{"compound": "hafnium nitride", "space_group": "Fm-3m", "system": "P bound to the N vacancy, P next to 6 Hf", "method": "RPBE on rescaled r²SCAN geometries", "remark": "not checked against measurements; the small cell strains the interstitial, raising its energy", "ZPE-uncorrected E_bind(P_i–vacancy) with attraction taken as positive [eV]": 5.41, "energy released when the vacancy captures an interstitial P atom (positive if exothermic, with r²SCAN zero-point correction) [eV]": 5.41}
{"compound": "trinickel aluminide", "space_group": "Pm-3m", "system": "P bound to the Al vacancy, P next to 12 Ni", "method": "r²SCAN+rVV10 on rescaled r²SCAN geometries", "remark": "not checked against measurements; run without spin, though r2SCAN would give the crystal moments", "ZPE-uncorrected E_bind(P_i–vacancy) with attraction taken as positive [eV]": 3.97, "energy released when the vacancy captures an interstitial P atom (positive if exothermic, with r²SCAN zero-point correction) [eV]": 4.03}
{"compound": "tantalum nitride", "space_group": "P-62m", "system": "P bound to the Ta vacancy, the lowest of the inequivalent Ta sites, P next to 3 N", "method": "r²SCAN+rVV10 on rescaled r²SCAN geometries", "remark": "not checked against measurements; the small cell strains the interstitial, raising its energy; includes the vacancy's move to another kind of site", "ZPE-uncorrected E_bind(P_i–vacancy) with attraction taken as positive [eV]": 3.87, "energy released when the vacancy captures an interstitial P atom (positive if exothermic, with r²SCAN zero-point correction) [eV]": 3.89}